First-principles data

the reaction Rh(cyclo[CCH2CH2CHCHCH2CH2CH])(Cp)* → Rh(Cp)* + cyclo[CCH2CH2CHCHCH2CH2CH]* on Rh(100) was studied in rev-vdW-DF2 (remark: the barrier may be too low, as DFT didn't follow the whole path; the barrier may be far too high, as the path may not begin at the reactant's lowest pose), where its length of the breaking Rh-C bond in the transition state equals 2.61 Å, its TS imaginary mode frequency with a frozen slab (absolute value) equals 81 cm⁻¹, its q_ads(TS), net Bader charge equals -0.26 e and its ZPE correction to E_a,fwd equals -0.07 eV.